DFT results

crystal  space group  method  result
monoclinic Cr5Te8  -  DFT-PBEsol  average bond length from Te to its 3 closest atoms 2.693 Å
In2TeSe  Cm  PBE+D3(BJ)  average bond length from Te to its 3 closest atoms 2.842 Å
Pd4TeSe3S4  P1  DFT-PBEsol  average bond length from Te to its 3 closest atoms 2.517 Å
Ge2STe  P21/m  rVV10  average bond length from Te to its 3 closest atoms 2.850 Å
InBi2SbTe4Se2  Cm, #8  PBE+D3(BJ)  average bond length from Te to its 3 closest atoms 3.013 Å; average bond length from Se to its 3 closest atoms 2.929 Å
Ir3Te2Se4  Cm, #8  DFT-r2SCAN  average bond length from Te to its 3 closest atoms 2.619 Å; average bond length from Se to its 3 closest atoms 2.521 Å
Cs2Y2Cd2Te5Se  Amm2  DFT-PBE  average bond length from Te to its 3 closest atoms 3.013 Å
ordered PdTe0.5S1.5  Pc, #7  DFT-PBEsol  average bond length from Te to its 3 closest atoms 2.530 Å
Bi2Sb2Se3TeS2  Cm  PBE+D3(BJ)  average bond length from Te to its 3 closest atoms 2.978 Å; average bond length from S to its 3 closest atoms 2.821 Å
W3MoTe8  Pm  PBE+D3(BJ)  average bond length from Te to its 3 closest atoms 2.761 Å
Bi4Sb4S6TeSe5  Pm  r²SCAN+D3(BJ)  average bond length from Te to its 3 closest atoms 3.002 Å; average bond length from Se to its 3 closest atoms 2.796 Å
SnGe7Se5Te2S  Pm  rev-vdW-DF2  average bond length from Te to its 3 closest atoms 2.844 Å; average bond length from S to its 3 closest atoms 2.498 Å
ordered FeTe0.5Se1.5  Pm, #6  DFT-r2SCAN  average bond length from Te to its 3 closest atoms 2.478 Å; average bond length from Se to its 3 closest atoms 2.405 Å
ordered GeS0.25Te0.75  Pm, #6  rVV10  average bond length from Te to its 3 closest atoms 2.865 Å
ordered PbTe0.5Se0.5  Cm, #8  DFT-r2SCAN  average bond length from Te to its 3 closest atoms 3.135 Å
SnGe7Se5TeS2  Pm  rev-vdW-DF2  average bond length from Te to its 3 closest atoms 2.789 Å; average bond length from S to its 3 closest atoms 2.539 Å